Task: estimate the r2SCAN+rVV10 result for RbTlB<sub>2</sub>Cl<sub>8</sub> (P-3).
Answer: mean Bader charge on rubidium atoms 0.89 e, mean Bader charge on thallium atoms 0.82 e, mean Bader charge on boron atoms 2.05 e and mean Bader charge on chlorine atoms -0.72 e

Task: estimate the r2SCAN meta-GGA result for ZrIrP (Pnma).
Answer: mean Bader charge on zirconium atoms 1.68 e, mean Bader charge on iridium atoms -0.86 e and mean Bader charge on phosphorus atoms -0.82 e

Task: estimate the r2SCAN+rVV10 result for Tl<sub>4</sub>GeCl<sub>6</sub> (Cc).
Answer: mean Bader charge on thallium atoms 0.74 e, mean Bader charge on germanium atoms 1.12 e and mean Bader charge on chlorine atoms -0.68 e

Task: estimate the r2SCAN meta-GGA result for HfZr<sub>2</sub>Sn (P4/mmm).
Answer: mean Bader charge on hafnium atoms 0.42 e, mean Bader charge on zirconium atoms 0.61 e and mean Bader charge on tin atoms -1.65 e

Q: What does r2SCAN meta-GGA give for Y5GaS4 (I4/m)?
A: The mean Bader charge on yttrium atoms is 1.74 e, the mean Bader charge on gallium atoms is -2.13 e and the mean Bader charge on sulfur atoms is -1.64 e.

Task: estimate the r2SCAN+U result for CuFe<sub>2</sub>(AsO<sub>4</sub>)<sub>2</sub>(OH)<sub>2</sub> (P-1).
Answer: mean Bader charge on copper atoms 1.29 e, mean Bader charge on iron atoms 2.02 e, mean Bader charge on hydrogen atoms 0.63 e, mean Bader charge on arsenic atoms 2.87 e and mean Bader charge on oxygen atoms -1.23 e

Q: What does r2SCAN+rVV10 give for Bi<sub>2</sub>MnSe<sub>4</sub> (C2/m)?
A: The mean Bader charge on bismuth atoms is 1.12 e, the mean Bader charge on manganese atoms is 1.18 e and the mean Bader charge on selenium atoms is -0.86 e.

Task: estimate the r2SCAN+U+rVV10 result for MnCl<sub>2</sub>·H<sub>2</sub>O (Pnma).
Answer: mean Bader charge on manganese atoms 1.49 e, mean Bader charge on oxygen atoms -1.26 e, mean Bader charge on hydrogen atoms 0.63 e and mean Bader charge on chlorine atoms -0.74 e

Q: What does r2SCAN meta-GGA give for LaY6Sc2 (P-62m)?
A: The mean Bader charge on lanthanum atoms is -0.96 e, the mean Bader charge on yttrium atoms is 0.37 e and the mean Bader charge on scandium atoms is -0.62 e.

Q: What does r2SCAN meta-GGA give for TaFeGa (Imma)?
A: The mean Bader charge on tantalum atoms is 0.73 e, the mean Bader charge on iron atoms is -0.33 e and the mean Bader charge on gallium atoms is -0.40 e.

Task: estimate the r2SCAN meta-GGA result for SrAu<sub>2</sub>Si (Cmcm).
Answer: mean Bader charge on strontium atoms 1.42 e, mean Bader charge on gold atoms -0.93 e and mean Bader charge on silicon atoms 0.43 e

Q: What does r2SCAN meta-GGA give for VFe<sub>6</sub>Al (P4/mmm)?
A: The mean Bader charge on vanadium atoms is 0.89 e, the mean Bader charge on iron atoms is -0.37 e and the mean Bader charge on aluminum atoms is 1.36 e.

Task: estimate the r2SCAN+U+rVV10 result for NaCrCl4 (C2/c).
Answer: mean Bader charge on sodium atoms 0.88 e, mean Bader charge on chromium atoms 1.67 e and mean Bader charge on chlorine atoms -0.64 e

Task: estimate the r2SCAN meta-GGA result for MgPd<sub>6</sub>Au<sub>5</sub> (Cmmm).
Answer: mean Bader charge on magnesium atoms 1.61 e, mean Bader charge on palladium atoms -0.11 e and mean Bader charge on gold atoms -0.19 e

Q: What does r2SCAN+rVV10 give for MgSn3Br2Cl6 (C2/m)?
A: The mean Bader charge on magnesium atoms is 1.74 e, the mean Bader charge on tin atoms is 1.30 e, the mean Bader charge on bromine atoms is -0.59 e and the mean Bader charge on chlorine atoms is -0.75 e.

Task: estimate the r2SCAN meta-GGA result for AgAlSnS4 (I-4).
Answer: mean Bader charge on silver atoms 0.45 e, mean Bader charge on aluminum atoms 2.34 e, mean Bader charge on tin atoms 1.61 e and mean Bader charge on sulfur atoms -1.10 e

Task: estimate the r2SCAN meta-GGA result for Ca5Ni (Pnma).
Answer: mean Bader charge on calcium atoms 0.80 e and mean Bader charge on nickel atoms -3.54 e

Task: estimate the r2SCAN+rVV10 result for LiInSnCl<sub>6</sub> (P-31c).
Answer: mean Bader charge on lithium atoms 0.91 e, mean Bader charge on indium atoms 1.75 e, mean Bader charge on tin atoms 1.40 e and mean Bader charge on chlorine atoms -0.68 e

Task: estimate the r2SCAN meta-GGA result for La<sub>3</sub>Rh<sub>6</sub>Sb<sub>2</sub> (Im-3m).
Answer: mean Bader charge on lanthanum atoms 1.28 e, mean Bader charge on rhodium atoms -0.55 e and mean Bader charge on antimony atoms -0.24 e

Task: estimate the r2SCAN meta-GGA result for low quartz (SiO<sub>2</sub>).
Answer: mean Bader charge on silicon atoms 3.37 e and mean Bader charge on oxygen atoms -1.68 e

Task: estimate the r2SCAN meta-GGA result for Zr3Al3C (Fd-3m).
Answer: mean Bader charge on zirconium atoms 1.36 e, mean Bader charge on aluminum atoms -0.64 e and mean Bader charge on carbon atoms -2.16 e

Q: What does r2SCAN meta-GGA give for Sr3MoN4 (Pmn21)?
A: The mean Bader charge on strontium atoms is 1.48 e, the mean Bader charge on molybdenum atoms is 2.16 e and the mean Bader charge on nitrogen atoms is -1.65 e.

Task: estimate the r2SCAN+rVV10 result for Rb<sub>2</sub>CaCd<sub>2</sub>Te<sub>4</sub> (C2/m).
Answer: mean Bader charge on rubidium atoms 0.80 e, mean Bader charge on calcium atoms 1.48 e, mean Bader charge on cadmium atoms 0.53 e and mean Bader charge on tellurium atoms -1.03 e

Task: estimate the r2SCAN meta-GGA result for CoNiZn2 (P4/mmm).
Answer: mean Bader charge on cobalt atoms -0.08 e, mean Bader charge on nickel atoms -0.26 e and mean Bader charge on zinc atoms 0.17 e